First-principles data

Task: estimate the r2SCAN result for Li6Au5Zn (C2/m, no. 12).
Answer: mean Bader basin volume (Li) 3.3 Å³, mean Bader basin volume (Au) 27.7 Å³ and mean Bader basin volume (Zn) 19.9 Å³

Task: estimate the HSE06 result for K3Sc2MoO6 (C2/m).
Answer: sizes of the largest moments within atomic spheres (Mo) 1.75 μB

Q: What does r2SCAN give for Li2TaNbIr2Al2 (P-4m2)?
A: The electrons per atom (filled shells, Ta 5d) is 4.0, the band centre from the valence band top (filled shells, Ta 5d) is -2.66 eV, the electrons per atom (filled shells, Nb 4d) is 4.3, the band centre from the valence band top (filled shells, Nb 4d) is -2.56 eV, the electrons per atom (filled shells, Ir 5d) is 7.9 and the band centre from the valence band top (filled shells, Ir 5d) is -3.57 eV.

Q: What does r2SCAN give for Sc13Co2 (P-1, no. 2)?
A: The mean Bader basin volume (Sc) is 20.1 Å³ and the mean Bader basin volume (Co) is 36.9 Å³.

Task: estimate the r2SCAN result for Ba2Rh2Sn2N (C2/m).
Answer: states at the Fermi level 0.57 per eV per atom

Task: estimate the r2SCAN result for Y6In2BO (Fm-3m, no. 225).
Answer: plasma frequency 2.28 eV, rms Fermi velocity 3.65 ×10⁵ m/s and resistivity times mean free path 35.2 ×10⁻¹⁶ Ω m²

Q: What does r2SCAN give for V3MoMn2 (P4/mmm, no. 123)?
A: The mean Bader charge (V) is 0.60 e, the mean Bader charge (Mo) is -0.74 e and the mean Bader charge (Mn) is -0.53 e.

Q: What does r²SCAN shifted to the HSE06 gap give for YCuF6 (R-3)?
A: The refractive index at long wavelengths is 1.58, the electronic permittivity is 2.48, the refractive index at 589 nm is 1.61, the birefringence at long wavelengths is 0.017, the birefringence at 589 nm is 0.020 and the Abbe number is 25.

Task: estimate the r2SCAN result for Ca5ZnGa2 (I4/mcm, no. 140).
Answer: bulk modulus 30 GPa

Q: What does r2SCAN give for silicon nitride imide (Cmc2_1, no. 36)?
A: The field gradient Vzz (Si) is -1.37 ×10²¹ V/m², the field gradient's asymmetry (Si) is 0.63, the field gradient Vzz (H) is 3.58 ×10²¹ V/m², the field gradient's asymmetry (H) is 0.14, the quadrupole coupling size (H) is 0.247 MHz and the highest NQR line (H) is 0.194 MHz.

Q: What does HSE06 give for iron phosphate (Pna2_1, no. 33)?
A: The calculated least direct gap is 4.38 eV.

Q: What does HSE06 give for C14H12ClIN2O3 (P-1)?
A: The calculated least direct gap is 4.07 eV, the calculated band gap with spin-orbit coupling is 3.98 eV and the calculated least direct gap with spin-orbit coupling is 4.05 eV.